First-principles data

With transition-state theory on RPBE//r²SCAN+rVV10, we obtain for the ligand transfer F* + AlCl(CH3)2 → CH3* + AlFCl(CH3), which hands CH3 to a top Sc atom (originally bonded to 6 F) on ScF3(100) at its sixfold site (1.62 nm² cell) (remark: r2SCAN+rVV10 missed its lab check on barriers; a higher saddle may lie on the way; the products lie above the transition state) a log₁₀ k at 150 °C (k in s⁻¹, from the initial state) of 5.8, a log₁₀ k at 250 °C (k in s⁻¹, from the initial state) of 7.1 and a log₁₀ k at 350 °C (k in s⁻¹, from the initial state) of 7.9.
Calculations on monoclinic (P21/c) HfO2 with Na on 6.25% of the cation sites and compensating vacancies on 4.69% of the O sites (stress-free, one quasi-random Hf30Na2O61 cell) with r²SCAN+rVV10 (remark: not checked against measurements) yield a bulk modulus (Voigt–Reuss–Hill average) of 197 GPa and a shear modulus G (VRH) of 92 GPa.
Calculations on Sc_Hf–Li_i in monoclinic hafnium dioxide (charge +1, spin 1/2, about C1 symmetry) with DD-PBE0 on HSE06 geometries yield a summed spin population Σρ(Hf) of -0.03 electrons, a summed spin population Σρ(Li) of 0.00 electrons, a summed spin population Σρ(O) of 1.04 electrons and a summed spin population Σρ(Sc) of -0.01 electrons.
With r²SCAN with HSE06 band edges, we obtain for Pt_i in monoclinic tetraboron carbide (B4C) (Cm, No. 8) (remark: a lower state may be missing; spin-orbit coupling matters here, and is left out; less sure for a partly filled d or f shell; an unsure finite-size correction; the host's gap may be too narrow) a (+2/+1) defect level above the top of the valence band of 0.55 eV and a (+2/+1) defect level below the bottom of the conduction band of 3.24 eV.
Calculations on the reaction 2 Ni(acac)2(g) + 13/2 [AlH(CH3)2]2(g) → Ni2Al3(s) + 4 Al(acac)(CH3)2(g) + 6 Al(CH3)3(g) + 13/2 H2(g) (acac: acetylacetonate) with CCSD(T) with measured sublimation enthalpies and rev-vdW-DF2's formation energy of the solid yield a Δ_rH(298 K) of -7.95 eV.
Calculations on HF attack on a Si(OH)2F-OSi(OH)3 cluster representing SiO2 with Si–O bond rupture in aqueous medium (1 further explicit water, etchant at 1 mol/L, associative path) with ωB97M-V/SMD//B3LYP-D4 (remark: this method missed its lab check) yield a maximum Gibbs energy rise from the reactants or any minimum to a later transition state at 25 °C of 54.9 kJ/mol, a log10(k_Eyring/s⁻¹) per bond at 25 °C with 1 mol/L etchant of 3.2 and a log10 of the bimolecular Eyring rate constant per bond (L mol⁻¹ s⁻¹, 25 °C, dilute limit) of 3.2.
With r2SCAN, we obtain for a Ga atom (bonded to 4 O; 3.83 Å from the defect) at interstitial H (charge +1; as a hydroxyl; nearest metals Zn at 2.5 Å, Ga at 2.5 Å, Ga at 2.6 Å, Zn at 2.6 Å and Ga at 2.7 Å) in a-InGaZnO (In:Ga:Zn = 1:4:1) (remark: such values missed their lab check; a learned potential made the glass) a ⁷¹Ga quadrupole coupling constant (C_Q) of 19.4 MHz and an electric field gradient asymmetry parameter of 0.81.
With r²SCAN+rVV10 on rescaled r²SCAN geometries, we obtain for interstitial He (He_i) diffusion in cubic OsAl (Pm-3m, No. 221) (remark: not checked against measurements) a classical energy barrier to three-dimensional migration (no ZPE) of 0.64 eV and an E_m for 3D diffusion (incl. r2SCAN ZPE) of 0.64 eV.
Calculations on the reaction Ge-Ge + H2S → Ge-SH + H-Ge of one molecule with one Ge-Ge bond in vitreous GeSe (at one 2.6 Å bond picked as typical, with the attacked Ge bonded to 3 Se and 1 Ge, and the leaving Ge to 2 Se and 1 Ge at angles of 94° and 103° to the bond) with PBE0-D3(BJ) on r²SCAN+rVV10 geometries (remark: a learned potential made the glass) yield a calculated supercell bandgap at the Γ point prior to insertion of the molecule of 1.92 eV and a calculated zone-center band gap of the supercell with the intact molecule next to the reaction site of 1.99 eV.
With PBEsol, we obtain for the band of the O-H stretch of hydrogen-bonded OH bonded to Si (one mode per cell) at the reacting site after the step O-SiH2(NEt2)* + H2O → O-SiH2(OH)* + HNEt2 (earlier: SiH2(NEt2)2 binds at O-H and loses NEt2 as HNEt2) on amorphous InGaZnO4 slab bearing 6.9 OH per square nanometer of surface (1.2 nm² cell) (remark: one small patch, and a learned potential made the glass; the product may have lower forms) an average length of the bonds undergoing the stretching vibration of 1.027 Å.
Calculations on an unsupported (-111) nanosheet comprising 6 cationic layers of m-HfO2 (P21/c) (bare, doped with 2 La for Hf and 1 O vacancy per 44 Å² cell, dopants in the middle layers) with r²SCAN+rVV10 (remark: not checked against measurements) yield a mean doping-induced bond-vector change in cation layer 1 from the surface, averaged over both faces of 0.08 Å, a mean doping-induced bond-vector change in cation layer 2 from the surface, averaged over both faces of 0.12 Å and a mean doping-induced bond-vector change in cation layer 3 from the surface, averaged over both faces of 0.43 Å.
With LAK on r²SCAN geometries, we obtain for a Ga atom (bonded to 5 O; 2.42 Å from the defect) at interstitial H (charge -1; as a hydroxyl; nearest metals Ga at 2.4 Å, Ga at 2.6 Å, Ga at 2.7 Å, Zn at 3.0 Å and Ga at 3.2 Å) in a-GaZnO (Ga:Zn = 5:1) (remark: such values missed their lab check; a learned potential made the glass; metals trap two of the electrons) a ⁷¹Ga quadrupole coupling constant (C_Q) of -21.4 MHz.